First-principles data

beta-AgVO3 in Cm by r2SCAN+rVV10 → electrons' distance to the next band at their edge 0.17 eV, holes' least distance to the next band, among the states near their edge 0.09 eV, hole mass in the lightest direction 5.41 mₑ, hole mass in the heaviest direction 11.73 mₑ, distance from the holes' edge to the other spin's 0.00 eV, holes' distance to the next band at their edge 0.39 eV
Nb2Te2S in P21/m by r2SCAN → volume 23 Å³ per atom